formula & symmetry & case & functional & density of states within about 0.4 eV of the Fermi level [states/eV per atom] \\
\hline
V$_3$B$_2$ (vanadium boride) & P4/mbm & As-for-vanadium substitution (12-fold site), on 1 of 18 sublattice sites & DFT (r2SCAN) & 0.362 \\
Nb3GaC & Cmcm & - & hybrid DFT (HSE06) & 0.349 \\
CaIr$_2$RhAl$_4$ intermetallic & R-3m & - & DFT (r2SCAN) & 0.245 \\
D024 TiPd3 & P63/mmc & Na substituting for Ti (site 2 of 2), 1 in 12 & hybrid DFT (HSE06) & 0.147 \\